Simulation summary

Al2LuLaO6 (R32, rhombohedral) | HSE06@PBE | computed energy band gap: 7.3 eV
Sc2La3P5 (C2/m, monoclinic), at p = 6 GPa | PET-OMAD-S (machine-learned potential) | mean atomic volume: 22 Å³ per atom
magnesium metagermanate (C2/m, monoclinic), +3% isotropic strain within the (001) plane | GGA-PBEsol | strain energy Es: 7.452 meV/atom | mean in-plane normal stress in the tension-positive convention: 3.393 GPa
ZrSi5C6 (P3m1, trigonal) | GGA-PBEsol | ΔEf: -0.1 eV per atom
cadmium monoxide (P42/mnm, tetragonal) | r²SCAN+D4 | ΔE relative to the ZB phase: 18.46 meV/atom
Bi2InSbTe6, sheet | HSE06@PBE (remark: doubtful) | ionization potential (IP): 5.3 eV
Zn2SSe (P3m1), +1% biaxial strain in the (0001) plane, other dimensions held | PBE+D3(BJ) | computed direct gap Eg,dir: 1.613 eV
AsGa3N4 (P3m1, trigonal) | PET-OMat-S (machine-learned potential) (remark: without LO-TO splitting) | ω_max(Γ): 602 cm-1
Sn2Ge2SSe3 (Pm, monoclinic), +3% isotropic strain within the (001) plane | rVV10 | hole eff. mass (directional harmonic avg.): 0.759 m0 | strain energy Es: 10.09 meV/atom | mean in-plane normal stress in the tension-positive convention: 1.887 GPa
Hf3Al3C5 (P63/mmc), +0.5% biaxial strain in the (0001) plane | GGA-PBEsol | cell length a: 3.324 Å | c: 27.19 Å | ρ_calc: 8.635 g cm⁻³ | avg. NN distance rNN: 2.126 Å | shortest bond length from C to its first coordination sphere: 1.919 Å | maximum first-shell C–neighbour separation r_max: 2.342 Å
Ga2Al3YN6 (P3m1, trigonal), -1.2% isotropic strain within the (0001) plane | SCAN | computed energy band gap: 0.9 eV
Zr2ScTlO6 (Amm2, orthorhombic) | GGA-PBEsol | ΔEf: -2.8 eV per atom